DFT results

We ran rev-vdW-DF2 on the reaction Ti(CH3CH(CH3)O)(CH3C(CH3)O)* → Ti(CH3CH(CH3)O)* + CH3C(CH3)O* on N/Ti-terminated TiN(100) and found that its Ti-O separation at the saddle point for the dissociating bond is 3.57 Å, its transition-state imaginary-mode wavenumber with immobile slab atoms, sign dropped is 52 cm^-1, its net Bader charge on the adsorbate in the activated complex is 0.22 e and its ZPE(TS) − ZPE(reactant state) is -0.03 eV.